Calculated properties

NaAlSi [P4/nmm] was studied in SCAN, where its N(E) within ~0.4 eV of E_F equals 0.115 states/eV per atom.
Within HSE06, Sc6P2S3O [P-1] is found to have a N(E) within ~0.4 eV of E_F of 0.305 states/eV per atom.
Vanadium replacing titanium in MgTi2Nb [P4/mmm] (1 in every 16 substituted) was studied in PBEsol, where its N(E) within ~0.4 eV of E_F equals 1.240 states/eV per atom.
CaYAuAg [F-43m] was studied in PBEsol, where its N(E) within ~0.4 eV of E_F equals 0.651 states/eV per atom.